Simulation summary

Calculations on an MFM capacitor at V = 0 (film: Pca21 HfO₂ (001), both electrodes: TiN (111) with Ti termination) (d = 10 cation planes, B1-phase TiN strained to be commensurate with the film, one domain, abrupt junctions, P referred to the cubic fluorite parent phase) with LDA on r²SCAN+rVV10 geometries (remark: the same calculation in r2SCAN+rVV10 missed its lab check; includes any change in the interface's bonding) yield a change in the interfacial barrier EC − EF on ferroelectric switching (P away from minus toward the electrode) of -0.09 eV.

Calculations on an MFM capacitor at V = 0 (film: Pca21 Hf₀.₅Zr₀.₅O₂ (001), both electrodes: TiN (111) with Ti termination) (8 cation planes thick, ordered alloy, rock-salt TiN strained to fit the film, abrupt single-domain model, polarization counted from cubic fluorite, with 1/2 N added for each outermost cation at its top interface, at the bottom electrode) with spin-polarized r²SCAN+rVV10 on geometries relaxed without spin (remark: the same calculation in r2SCAN+rVV10 missed its lab check; a band edge is near the Fermi level in r2SCAN+rVV10, so carriers may spill into the film; electrons in the film probably pin an interface's barrier; includes any change in the interface's bonding) yield a change in the interfacial barrier EC − EF on ferroelectric switching (P away from minus toward the electrode) of 0.42 eV.

Calculations on a metal–ferroelectric–metal stack (Pca2_1 Hf₀.₅Zr₀.₅O₂ (001) film, TaN (001) electrodes, short-circuited) (cation-ordered monodomain film of 8 cation layers, rocksalt TaN electrodes strained to the film lattice, sharp interfaces, P relative to cubic fluorite) with RPBE on r²SCAN+rVV10 geometries (remark: the same calculation in r2SCAN+rVV10 missed its lab check; the electrode is strained by up to 6.9%; includes any change in the interface's bonding) yield a change in the interfacial barrier EC − EF on ferroelectric switching (P away from minus toward the electrode) of 0.44 eV.